Q: What does RPBE give for interstitial C at the (113) twin boundary in C54 TiSi2 (one solute atom per 0.72 nm², with a the shortest axis and c the longest) (remark: not checked against measurements)?
A: The E_seg,min (bulk interstitial reference in TiSi₂, negative = bound) is -1.78 eV.